Calculated properties

At the PBEsol0 level, ordered PdSi2.5Ge0.5P2 (#1) ([010] axis strained uniaxially by -4.5%) shows a calculated Eg^dir of 1.981 eV.